## amorphous Al59Si24Li17 oxide
r2SCAN+rVV10 results
remark: a learned potential made the glass; this method failed its lab check; its conductivities tend to be low
Allen–Feldman thermal conductivity κAF at 300 K: 1.22 W m⁻¹ K⁻¹
thermal diffusivity at 300 K: 0.536 mm²/s

## germanium-arsenic-selenium glass (42 at.% Ge, 24 at.% As and 34 at.% Se)
r2SCAN+rVV10 results
remark: a learned potential made the glass; this method failed its lab check; its conductivities tend to be low
Allen–Feldman thermal conductivity κAF at 300 K: 0.211 W m⁻¹ K⁻¹
thermal diffusivity at 300 K: 0.138 mm²/s

## Al-Hf-O glass (cation ratio Al:Hf = 65:35)
r2SCAN+rVV10 results
remark: a learned potential made the glass; this method failed its lab check; its conductivities tend to be low
Allen–Feldman thermal conductivity κAF at 300 K: 0.980 W m⁻¹ K⁻¹
thermal diffusivity at 300 K: 0.390 mm²/s

## amorphous Sb40Ge8Se52
r2SCAN+rVV10 results
remark: a learned potential made the glass; this method failed its lab check; its conductivities tend to be low
Allen–Feldman thermal conductivity κAF at 300 K: 0.155 W m⁻¹ K⁻¹
thermal diffusivity at 300 K: 0.119 mm²/s

## amorphous Si54Ca35La11 oxide
r2SCAN+rVV10 results
remark: a learned potential made the glass; this method failed its lab check; its conductivities tend to be low
Allen–Feldman thermal conductivity κAF at 300 K: 0.777 W m⁻¹ K⁻¹
thermal diffusivity at 300 K: 0.379 mm²/s

## amorphous Sn8Te85S7
r2SCAN+rVV10 results
remark: a learned potential made the glass; this method failed its lab check; its conductivities tend to be low
Allen–Feldman thermal conductivity κAF at 300 K: 0.147 W m⁻¹ K⁻¹
thermal diffusivity at 300 K: 0.128 mm²/s

## Zr26.8Hf9.3Al2.7O30.6N30.6 glass
r2SCAN+rVV10 results
remark: a learned potential made the glass; this method failed its lab check; its conductivities tend to be low
Allen–Feldman thermal conductivity κAF at 300 K: 0.893 W m⁻¹ K⁻¹
thermal diffusivity at 300 K: 0.372 mm²/s

## Hf37.8O35.5N26.7 glass
r2SCAN+rVV10 results
remark: a learned potential made the glass; this method failed its lab check; its conductivities tend to be low
Allen–Feldman thermal conductivity κAF at 300 K: 0.820 W m⁻¹ K⁻¹
thermal diffusivity at 300 K: 0.334 mm²/s

## Ti/Mg-doped SiO2 glass (16 cation % Ti and 5 cation % Mg)
r2SCAN+rVV10 results
remark: a learned potential made the glass; this method failed its lab check; its conductivities tend to be low
Allen–Feldman thermal conductivity κAF at 300 K: 0.867 W m⁻¹ K⁻¹
thermal diffusivity at 300 K: 0.511 mm²/s

## amorphous Ge44Si21Te23Se12
r2SCAN+rVV10 results
remark: a learned potential made the glass; this method failed its lab check; its conductivities tend to be low
Allen–Feldman thermal conductivity κAF at 300 K: 0.196 W m⁻¹ K⁻¹
thermal diffusivity at 300 K: 0.138 mm²/s

## Si39.3B3.4O4.6N52.7 glass
r2SCAN+rVV10 results
remark: a learned potential made the glass; this method failed its lab check; its conductivities tend to be low
Allen–Feldman thermal conductivity κAF at 300 K: 1.43 W m⁻¹ K⁻¹
thermal diffusivity at 300 K: 0.699 mm²/s

## amorphous Si oxynitride with 48% N
r2SCAN+rVV10 results
remark: a learned potential made the glass; this method failed its lab check; its conductivities tend to be low
Allen–Feldman thermal conductivity κAF at 300 K: 1.15 W m⁻¹ K⁻¹
thermal diffusivity at 300 K: 0.590 mm²/s

## amorphous Zr47Al31Hf11Y11 oxynitride with 45% N
r2SCAN+rVV10 results
remark: a learned potential made the glass; this method failed its lab check; its conductivities tend to be low
Allen–Feldman thermal conductivity κAF at 300 K: 0.923 W m⁻¹ K⁻¹
thermal diffusivity at 300 K: 0.386 mm²/s

## amorphous Ge13P10S40Te37
r2SCAN+rVV10 results
remark: a learned potential made the glass; the alloy has partly unmixed; this method failed its lab check; its conductivities tend to be low
Allen–Feldman thermal conductivity κAF at 300 K: 0.141 W m⁻¹ K⁻¹
thermal diffusivity at 300 K: 0.114 mm²/s

## IGTO glass (In:Ga:Sn = 61:26:13)
r2SCAN+rVV10 results
remark: a learned potential made the glass; this method failed its lab check; its conductivities tend to be low
Allen–Feldman thermal conductivity κAF at 300 K: 0.780 W m⁻¹ K⁻¹
thermal diffusivity at 300 K: 0.311 mm²/s

## antimony-selenium-sulfur glass (31 at.% Sb, 56 at.% Se and 13 at.% S)
r2SCAN+rVV10 results
remark: a learned potential made the glass; this method failed its lab check; its conductivities tend to be low
Allen–Feldman thermal conductivity κAF at 300 K: 0.170 W m⁻¹ K⁻¹
thermal diffusivity at 300 K: 0.126 mm²/s

## Sn-Ga-Ge-O glass (cation ratio Sn:Ga:Ge = 57:23:20)
r2SCAN+rVV10 results
remark: a learned potential made the glass; this method failed its lab check; its conductivities tend to be low
Allen–Feldman thermal conductivity κAF at 300 K: 0.765 W m⁻¹ K⁻¹
thermal diffusivity at 300 K: 0.317 mm²/s

## Hf-Sr-Al-Zr-O glass (cation ratio Hf:Sr:Al:Zr = 58:29:7:6)
r2SCAN+rVV10 results
remark: a learned potential made the glass; this method failed its lab check; its conductivities tend to be low
Allen–Feldman thermal conductivity κAF at 300 K: 0.697 W m⁻¹ K⁻¹
thermal diffusivity at 300 K: 0.305 mm²/s

## Si25.8Al13.3O39.6N21.3 glass
r2SCAN+rVV10 results
remark: a learned potential made the glass; this method failed its lab check; its conductivities tend to be low
Allen–Feldman thermal conductivity κAF at 300 K: 1.15 W m⁻¹ K⁻¹
thermal diffusivity at 300 K: 0.561 mm²/s

## La-Hf-Al-O glass (cation ratio La:Hf:Al = 40:33:27)
r2SCAN+rVV10 results
remark: a learned potential made the glass; this method failed its lab check; its conductivities tend to be low
Allen–Feldman thermal conductivity κAF at 300 K: 0.757 W m⁻¹ K⁻¹
thermal diffusivity at 300 K: 0.332 mm²/s

## amorphous Ge9Te71S20
r2SCAN+rVV10 results
remark: a learned potential made the glass; the alloy has partly unmixed; this method failed its lab check; its conductivities tend to be low
Allen–Feldman thermal conductivity κAF at 300 K: 0.140 W m⁻¹ K⁻¹
thermal diffusivity at 300 K: 0.119 mm²/s

## Zr-Si-Y-O glass (cation ratio Zr:Si:Y = 47:29:24)
r2SCAN+rVV10 results
remark: a learned potential made the glass; this method failed its lab check; its conductivities tend to be low
Allen–Feldman thermal conductivity κAF at 300 K: 0.855 W m⁻¹ K⁻¹
thermal diffusivity at 300 K: 0.375 mm²/s

## silicon-antimony-tellurium glass (20 at.% Si, 43 at.% Sb and 37 at.% Te)
r2SCAN+rVV10 results
remark: a learned potential made the glass; this method failed its lab check; its conductivities tend to be low
Allen–Feldman thermal conductivity κAF at 300 K: 0.131 W m⁻¹ K⁻¹
thermal diffusivity at 300 K: 0.111 mm²/s

## In-Zn-Ga-Sn-O glass (cation ratio In:Zn:Ga:Sn = 66:16:11:7)
r2SCAN+rVV10 results
remark: a learned potential made the glass; this method failed its lab check; its conductivities tend to be low
Allen–Feldman thermal conductivity κAF at 300 K: 0.795 W m⁻¹ K⁻¹
thermal diffusivity at 300 K: 0.314 mm²/s

## Si0.677C0.323:H glass (35 at.% H, density 1.864 g/cm³)
r2SCAN+rVV10 results
remark: a learned potential made the glass; the alloy has partly unmixed; this method failed its lab check; its conductivities tend to be low
Allen–Feldman thermal conductivity κAF at 300 K: 0.479 W m⁻¹ K⁻¹
thermal diffusivity at 300 K: 0.288 mm²/s

## B0.216C0.693N0.091:H glass (12 at.% H, density 2.647 g/cm³)
r2SCAN+rVV10 results
remark: a learned potential made the glass; the glass is under strong stress; this method failed its lab check; its conductivities tend to be low
Allen–Feldman thermal conductivity κAF at 300 K: 1.84 W m⁻¹ K⁻¹
thermal diffusivity at 300 K: 0.861 mm²/s

## amorphous Zn52In29Si19 oxide
r2SCAN+rVV10 results
remark: a learned potential made the glass; this method failed its lab check; its conductivities tend to be low
Allen–Feldman thermal conductivity κAF at 300 K: 0.678 W m⁻¹ K⁻¹
thermal diffusivity at 300 K: 0.271 mm²/s

## germanium-tellurium-selenium glass (15 at.% Ge, 50 at.% Te and 35 at.% Se)
r2SCAN+rVV10 results
remark: a learned potential made the glass; this method failed its lab check; its conductivities tend to be low
Allen–Feldman thermal conductivity κAF at 300 K: 0.121 W m⁻¹ K⁻¹
thermal diffusivity at 300 K: 0.103 mm²/s

## amorphous In41Sn36Ga23 oxide
r2SCAN+rVV10 results
remark: a learned potential made the glass; this method failed its lab check; its conductivities tend to be low
Allen–Feldman thermal conductivity κAF at 300 K: 0.783 W m⁻¹ K⁻¹
thermal diffusivity at 300 K: 0.315 mm²/s

## amorphous Si68Al19Zr13 oxide
r2SCAN+rVV10 results
remark: a learned potential made the glass; the cells have voids; this method failed its lab check; its conductivities tend to be low
Allen–Feldman thermal conductivity κAF at 300 K: 0.827 W m⁻¹ K⁻¹
thermal diffusivity at 300 K: 0.456 mm²/s

## amorphous Hf74Y15Si11 oxide
r2SCAN+rVV10 results
remark: a learned potential made the glass; this method failed its lab check; its conductivities tend to be low
Allen–Feldman thermal conductivity κAF at 300 K: 0.790 W m⁻¹ K⁻¹
thermal diffusivity at 300 K: 0.323 mm²/s

## In-Hf-Zn-Ga-O glass (cation ratio In:Hf:Zn:Ga = 57:24:12:7)
r2SCAN+rVV10 results
remark: a learned potential made the glass; this method failed its lab check; its conductivities tend to be low
Allen–Feldman thermal conductivity κAF at 300 K: 0.813 W m⁻¹ K⁻¹
thermal diffusivity at 300 K: 0.318 mm²/s